Calculated properties

r²SCAN+rVV10 run on B- and P-doped silica glass with B:P:Si = 3:2:14 (simulated as Si28B6P4O75), reaction P-O + HBr → P-Br + H-O of one molecule with one P-O bond, at one typical 1.58 Å bond of the attacked PO4 unit, leaving O attached to 1 B and 1 P, its other bond at 140° to this one (remark: the glass is a bond-switching model; other bonds change too) finished: zero-point correction to the reaction energy (from the free gas and the empty glass) = 0.15 eV
DD-PBE0 on HSE06 geometries run on 4H-carborundum [No. 186], O_i–Be_Si pair, 4H polytype, charge -1, spin 1/2, on the quasi-cubic site of Si, about Cs symmetry, nucleus: Si with 4 C at 1.81 to 1.88 Å, 1.81 Å from the atom with the most spin, mean of 2 alike (remark: the isotropic part lacks core polarization) finished: isotropic ²⁹Si hyperfine coupling a = 32.2 MHz, axial ²⁹Si hyperfine coupling b (A∥ = a + 2b) = 0.95 MHz
r²SCAN+rVV10 run on single Au adatom on Ti(0001) with both in-plane lattice constants reduced by 1.5% (remark: this method missed its lab check on metal adatoms) finished: adsorption energy from the free atom (negative if bound) = -4.431 eV
ωB97M(2) with measured sublimation enthalpies run on WBr5(g) + 5/8 Si2H6(g) = W(s) + 5/4 SiBr4(g) + 15/8 H2(g) (remark: the same calculation in ωB97M-V missed its lab check) finished: reaction enthalpy at 298 K = -3.20 eV
r²SCAN run on amorphous In-Ga oxide (In:Ga = 1:2), O atom (bonded to 3 Ga; 2.82 Å from the defect) at an O vacancy holding one H (charge -1; as H on metal; the missing O was bonded to 3 Ga; nearest metals Ga at 2.0 Å, Ga at 2.0 Å, Ga at 2.6 Å, In at 3.2 Å and Ga at 3.3 Å) (remark: not checked against measurements; a learned potential made the glass; metals trap two of the electrons, and in HSE06 such forms are almost never as stable as charge +1; without the cell's charged background, about 0.2 eV higher per unit of positive charge; with the core hole its sign may differ) finished: initial-state O 1s binding-energy shift (relative to its element's mean in the defect-free film) = -0.05 eV, initial-state O 1s binding-energy shift (relative to the same atom without the defect) = -0.22 eV
r²SCAN+rVV10 run on hydroxylated rutile SnO2 (110) surface with terminal and bridging OH densities of 4.7 and 4.7 nm⁻² respectively, reaction O-InMe(dmp)* + H2O → O-In(OH)(dmp)* + CH4 (co-reactant's ligand exchange; following O-H* + InMe2(dmp) → O-InMe(dmp)* + CH4; the grafted In is bonded to two OH of the surface; dmp = 3-dimethylaminopropyl), A = 1.29 nm² per surface cell (remark: not checked against measurements; sensitive to the slab's thickness) finished: adsorption energy before reaction (negative if bound) = -0.75 eV, reaction energy (from the separated reactants to the separated products) = -1.01 eV, reaction energy (from the separated reactants to the adsorbed products, before desorption) = -1.23 eV, desorption energy of the gaseous product = 0.21 eV
ωB97M-V/SMD//B3LYP-D4 with no outer waters run on monoanion [VF2(OH)2(H2O)2]⁻ in water solution, six-coordinate distorted octahedral, triplet finished: intrinsic atomic orbital charge on V = 1.45 e, mean intrinsic atomic orbital charge per F ligand = -0.73 e, mean intrinsic atomic orbital charge per hydroxide ligand = -0.60 e, mean intrinsic atomic orbital charge per water ligand = 0.11 e, intrinsic atomic orbital charge on the most positive H = 0.428 e, spin population on V = 1.95
r²SCAN run on amorphous In-Ga-Zn-O (In:Ga:Zn = 3:2:1), O atom (bonded to 1 In, 1 Ga and 1 Zn; 3.51 Å from the defect) at an O vacancy (charge +2; the missing O was bonded to 1 In and 2 Ga; nearest metals Ga at 1.9 Å, Ga at 2.1 Å, In at 2.1 Å, In at 3.3 Å and Ga at 3.5 Å) (remark: such values missed their lab check; a learned potential made the glass; includes a lasting rearrangement of the glass) finished: quadrupole coupling C_Q of ¹⁷O = 3.38 MHz, field-gradient asymmetry η = 0.64
RPBE on rescaled r²SCAN geometries run on an extra O atom in amorphous Ti38B25N37, in one cell, at the most stable site, with nearby atoms Ti 1.98, Ti 2.00, Ti 2.04, Ti 2.15 Å away, without zero-point energy (remark: not checked against measurements; a site's energy may be too low, if the glass itself settled; a most stable site has a host atom moved to another place, and a lower one may have been missed; a learned potential made the glass) finished: solution energy at the most stable site (per atom, from triplet O2 gas) = -3.78 eV
HSE06+D3(BJ)//r²SCAN+rVV10 run on a 4-atom Pd cluster on monolayer MoSe2, unreacted with the surface (remark: the same calculation in r2SCAN+rVV10 missed its lab check) finished: energy of the heaped or upright form less the flat-lying form = 0.17 eV
LDA run on Zn-alloyed rock-salt MgO containing 8 Zn in place of Mg per 16 formula units, one SQS supercell, lattice and ions fully relaxed (remark: not checked against measurements) finished: energy relative to 0.5 rock-salt MgO + 0.5 wurtzite ZnO = 97.1 meV per formula unit
HSE06 on r²SCAN geometries run on amorphous In-Ga mixed oxide with a molar In-to-Ga ratio of 1:5, Ga atom (with a share of the trapped electrons; neighbours O at 1.95, 1.96, 1.97 and 2.01 Å; nearest metal Ga at 2.50 Å; 1.85 Å from the defect) at an O vacancy (charge 0; the missing O was bonded to 4 Ga; nearest metals Ga at 1.9 Å, Ga at 1.9 Å, Ga at 2.4 Å, Ga at 2.8 Å and Ga at 3.1 Å) (remark: such values missed their lab check; a learned potential made the glass; includes a lasting rearrangement of the glass) finished: quadrupole coupling C_Q of ⁷¹Ga = 23.9 MHz, field-gradient asymmetry η = 0.22
LDA on r²SCAN+rVV10 geometries run on a shorted capacitor of polar (Pca21) HfO2 (111) between Ru(0001) electrodes, 6 cation planes thick, hcp Ru strained to fit the film, abrupt single-domain model, polarization counted from cubic fluorite, with 1/2 N added for each outermost cation at its top interface (remark: not checked against measurements) finished: difference between the polarities in the two interfaces' mean electron barrier (polarized up minus down) = -0.04 eV, energy difference between the polarities (polarized up minus down) = -0.43 J/m²
HSE06 on r²SCAN+rVV10 geometries run on calcium-doped Hf0.5Zr0.5O2 in the polar Pca2_1 phase, Ca on 6.25% of cation sites with compensating V_O on 3.12% of O sites, ε_xx = ε_yy = +2% referred to the polar phase's (111) plane, this phase's own lowest-energy orientation, one SQS realization, Hf15Zr15Ca2O62 (remark: not checked against measurements) finished: computed band gap (counting any defect levels) = 5.14 eV
r²SCAN+rVV10 on rev-vdW-DF2 geometries run on pristine (110) surface of rutile GeO2, ordered monolayer of C6H6O (R-OH → RO* + H*, R = phenyl, H* on a surface anion), packing density 4.2 molecules/nm², 3 per supercell (remark: not checked against measurements; sensitive to the slab's thickness; protons moved, so the layer isn't quite the equation's product) finished: reaction energy per molecule (from the uncoated surface and the gas, negative if favourable) = -1.63 eV
HSE06 on r²SCAN geometries run on a-InGaZnO4 (low density, 4.75 g/cc), In atom (bonded to 4 O; to 5 O without the defect; 2.48 Å from the defect) at an O vacancy (charge +2; the missing O was bonded to 1 In and 3 Zn; nearest metals Zn at 2.0 Å, Zn at 2.5 Å, In at 2.5 Å, Zn at 2.9 Å and Zn at 3.2 Å) (remark: such values missed their lab check, which had only other elements; a learned potential made the glass) finished: quadrupole coupling C_Q of ¹¹⁵In = 258 MHz
rev-vdW-DF2 run on Pt(111) with adsorbed cyclo-CCH2CH2CHCCHCH2CH finished: net Bader charge on the adsorbate = 0.02 e, work function change on adsorption (one adsorbate per 1.29 nm²) = -1.21 eV, highest harmonic wavenumber of the adsorbate = 2980 cm-1
HSE06 ΔSCF on r²SCAN+rVV10 geometries run on fluorinated wurtzite-phase ZnO(10-10) carrying 11.9 F/nm², F atom (bonded to Mo, and to Zn of the surface; one of 2 alike) of intact adsorbed MoF6, coverage 0.75 × 10¹⁴ cm⁻² (remark: its lab check passed, but had no case like this; the surface is metastable, as it has a lower form; partly dissociated, with a bond stretched by over 18%; at best metastable, as a reacted form is lower; a bond of the surface opens) finished: core-level F 1s binding energy (from the vacuum level of the adsorbate-free surface, calibrated to one measured line) = 691.78 eV
PBEsol on r²SCAN geometries run on orthorhombic Hf0.5Zr0.5O2 capacitor with TiN(111) electrodes, F on O's site (1.4 Å outside the electrode's outer plane that the polarization points away from; nearest its centre are F at 0.0 Å, Ti at 2.2 Å and Ti at 2.2 Å) in a stack (remark: atoms' shifts narrowly missed their lab check; one small model of the interface; atoms move off their sites; the stack's own moments are left out) finished: initial-state O 1s binding-energy shift caused by the defect (one atom 2.7 Å from the defect's centre) = 0.06 eV, initial-state Ti 2p binding-energy shift caused by the defect (one atom 2.8 Å from the defect's centre) = -0.01 eV, initial-state N 1s binding-energy shift caused by the defect (one atom 2.8 Å from the defect's centre) = 0.06 eV, initial-state O 1s binding-energy shift caused by the defect (one atom 2.9 Å from the defect's centre) = 0.01 eV, initial-state O 1s binding-energy shift caused by the defect (one atom 3.0 Å from the defect's centre) = 0.04 eV, initial-state O 1s binding-energy shift caused by the defect (one atom 3.1 Å from the defect's centre) = 0.05 eV
harmonic transition-state theory on rev-vdW-DF2 run on Ni(tmeda)Cl2* + AlH(CH3)2* → Ni(tmeda)Cl* + AlH(CH3)2Cl* over Al-terminated NiAl(100), tmeda: tetramethylethylenediamine (remark: this method missed its lab check on barriers; the barrier may be far too high, as the path may not begin at the reactant's lowest pose; only an estimate, as no saddle converged) finished: log10 of the forward rate constant in s⁻¹ (200 °C, per site at unit coverages) = 8.9, log10 of the forward rate constant in s⁻¹ (300 °C, per site at unit coverages) = 9.5, log10 of the forward rate constant in s⁻¹ (400 °C, per site at unit coverages) = 9.8
PBEsol on HSE06 geometries run on wurtzite GaN [P63mc], S on N's site next to a vacancy of Ga, charge +1, spin 3/2, about C3v symmetry, nucleus: S with 3 Ga at 2.29 Å, part of the defect, 3.04 Å from the atom with the most spin (remark: the ground state is unsure) finished: quadrupole coupling eQVzz/h of ³³S = -1.73 MHz, net spin on the atom (in its Voronoi cell) = 0.152 electrons
transition-state theory with Eckart tunneling on ωB97M-V//ωB97X-D3(BJ) run on gas-phase ligand exchange W((CH3)3CN)2(N(CH3)2)2 + BH3 → WH((CH3)3CN)2(N(CH3)2) + BH2N(CH3)2 (remark: not checked against measurements; in ωB97M-V at 300 °C it's limited by collisions, so only an upper bound; overstated, as the saddle lies below the reactants) finished: log10 of the reaction probability per collision (100 °C, high-pressure limit) = 0.0, log10 of the reaction probability per collision (200 °C, high-pressure limit) = 0.0, log10 of the reaction probability per collision (300 °C, high-pressure limit) = 0.0, log10 of the reaction probability per collision (400 °C, high-pressure limit) = 0.0
ωB97M-V/C-PCM//B3LYP-D4 run on the aqueous oxidation of the In-As bond of In(OH)2(H2O)-AsH2 (a cluster model of InAs) by Br2, 3 further explicit waters, etchant at 1 mol/L, multistep oxidation (remark: this method missed its lab check; includes the metal's uptake of water; the metal may hold too few waters) finished: Gibbs energy of the intermediate relative to the separated reactants (with the bond whole and no new group other than water on the metal after the oxidant has split, 25 °C) = -171.7 kJ/mol
HSE06 run on a C vacancy near the interface of nitrided SiO2 on the polar faces of 4H-SiC, 0.8 Å into the 4H-SiC from interface 2, the C face, (000-1), of 4H-SiC against nitrided SiO2, at a site bonded to 1 O + 3 Si (remark: one site in one model; a metastable level; the defect moves or rebonds away from this site; this method missed its lab check) finished: transition level above valence band of 4H-SiC (+2/+1) = 0.96 eV, transition level below conduction band of 4H-SiC (+2/+1) = 2.17 eV, transition level above valence band of amorphous SiO2 (+2/+1) = 3.24 eV, transition level below conduction band of amorphous SiO2 (+2/+1) = 4.23 eV